r2SCAN meta-GGA predicts that the (111) surface of TbAl2 (Fd-3m) (ending in half a plane of Tb over Al and, on the other side, ending in half a plane of Tb over 3 Al) has an average surface formation energy of 1.46 J m-2 and an average of the principal surface stresses (mean of both faces, tension positive) of 1.8 N/m. r2SCAN with HSE06 band edges predicts that a Si-on-Ga substitution (Si$_\text{Ga}$) in Na$_2$Ga$_2$GeO$_6$ (#12) (growth conditions giving the lowest defect formation energy) (remark: further charges may be stable) has a charge-state +1 formation energy (E$_F$ at the VB maximum) of -2.06 eV and a charge-state -1 formation energy (E$_F$ at the VB maximum) of 8.53 eV. HSE06 hybrid DFT gives the (0 0 1) surface plane of Ba₃Er₂Cu₂PtO₁₀ (No. 12) (terminated by a half layer of O over Cu, ErO₂, Ba, ErO₂, Cu, 2 O and O, from the bulk band edges) (remark: 4f levels left out) an electron affinity of 2.68 eV. r2SCAN with HSE06 band edges predicts that Hf on La's site in La2(SeO3)3 (Pnma) (in the growth that favours it most) has a charge-state +2 formation energy (E$_F$ at the VB maximum) of -0.13 eV, a charge-state +1 formation energy (E$_F$ at the VB maximum) of -0.48 eV, a charge-state 0 formation energy (E$_F$ at the VB maximum) of 2.77 eV, a charge-state -1 formation energy (E$_F$ at the VB maximum) of 5.39 eV, a charge-state -2 formation energy (E$_F$ at the VB maximum) of 9.36 eV and a charge-state -3 formation energy (E$_F$ at the VB maximum) of 13.06 eV.